DFT results

Formula  Symmetry  Case  Theory  Calculated E_g [eV]
ZrAuAg4  P6/mmm  on the lattice of ZrAuZn4  r²SCAN+SOC  0.00
PbMg₃SeTe₃  P3m1  fixed HgMg₃SeTe₃ cell  DFT (LDA)  1.35